Simulation summary

LDA run on LaAuAlGa5 (No. 99) (remark: doubtful: it includes the strain energy of another functional's geometry) finished: E_mix (ref. LaAuGa6 and LaAuAl6, both P4/mmm) = 25.55 meV atom⁻¹